Q: What does GGA-PBE give for ZrGeO4 (No. 119) (+4.5% isotropic strain within the (110) plane)?
A: The calculated smallest valence-to-conduction band gap at the same k-point is 2.196 eV.

Task: estimate the PBE0 result for Au3AsS3 (No. 161) (same cell size and shape as Ag3AsS3).
Answer: calculated smallest valence-to-conduction band gap at the same k-point 2.963 eV

Task: estimate the HSE06@PBE result for a sheet of GeSb2SeTe3 (under an in-plane biaxial strain of +2%).
Answer: calculated smallest valence-to-conduction band gap at the same k-point 1.161 eV

Task: estimate the PBE0@PBE result for SnHfO3 (R-3) (-4.5% biaxial strain in the (0001) plane).
Answer: calculated smallest valence-to-conduction band gap at the same k-point 4.729 eV